Calculated properties

Crystal	Case	Theory	Remark	Result
m-HfO2 (111) slab in vacuum (P21/c, 4 cation layers)	without adsorbed species	LDA on r2SCAN+rVV10 geometries	not checked against measurements	surface energy (mean of both faces) 1.65 J/m²; energy relative to the bulk monoclinic (P21/c) phase 625.5 meV per cation; magnitude of the difference between its faces' vacuum levels 0.00 eV
m-ZrO2 (010) slab in vacuum (P21/c, 6 cation layers)	bare slab subjected to a biaxial strain of -3%	LDA on r2SCAN+rVV10 geometries	not checked against measurements	surface energy (mean of both faces, relative to the equally strained crystal) 1.57 J/m²; energy relative to the bulk monoclinic (P21/c) phase without strain 427.5 meV per cation; energy of the equally strained crystal that it was cut from relative to the bulk monoclinic (P21/c) phase without strain 15.5 meV per cation; magnitude of the difference between its faces' vacuum levels 0.00 eV
free-standing (110) slab of polar orthorhombic (Pca21) Hf0.5Zr0.5O2 with 8 cation layers	polarization along c, alternating Hf and Zr planes, 3 O per 37 Å² cell on each surface replaced by 2 F each	one-shot HSE06 on r2SCAN+rVV10 orbitals and geometries	not checked against measurements; it may have no barrier to the lower form; only metastable	surface energy (mean of both faces, relative to the crystal and free HF and H2O at 0 K) -0.94 J/m²; energy relative to the bulk monoclinic (P21/c) phase and free HF and H2O at 0 K -203.8 meV per cation; energy change from the bare film (per O replaced by 2 F, taking up HF and giving off H2O, negative if favorable) -1.941 eV; change in ionisation energy from the bare film (from the bulk band edge, mean of both faces) 3.67 eV